Calculated properties

OH-terminated m-HfO2(-111) (terminal OH: 2.3 nm⁻², bridging OH: 2.3 nm⁻²), surface O atom (bonded to Hf, and to Hf of the adsorbate; 0.1 Å above the adsorbate-free surface's top heavy atom) beside reacted Hf(NEt2)4 (turned into C16H41HfN4 (with H from the slab, on O)), θ = 0.57 nm⁻²; HSE06 ΔSCF on r2SCAN+rVV10 geometries (remark: its lab check passed, but had no case like this; other products may be lower); O 1s binding energy (referenced to the vacuum level of the adsorbate-free surface, calibrated to one measured line) 533.90 eV; oxygen 1s core-electron binding energy shift (ΔCEBE) from the same level in the substrate -1.30 eV
zircon (ZrSiO4), phosphorus-on-silicon substitution, overall spin moment 1 μB when the defect charge is -2, 0 μB when it is -3, metastable arrangement when it is -2; HSE06 (remark: it has rearranged away from the named sites; one charge is never the lowest (negative U)); mass-weighted displacement ΔQ between charge states -2 and -3 3.49 amu^½ Å; maximum ionic displacement between the -2 and -3 charge states 0.42 Å